formula	symmetry	method	remark	result
CsKNaLiTe2	Pmm2	r2SCAN+D3(BJ)	-	average electronic part of the relative permittivity 4.052; orientationally averaged refractive index in the long-wavelength limit 2.013
Ta2ZrN3	P-62c	GGA-PBEsol	without LO-TO splitting	highest Γ-point phonon frequency 689 1/cm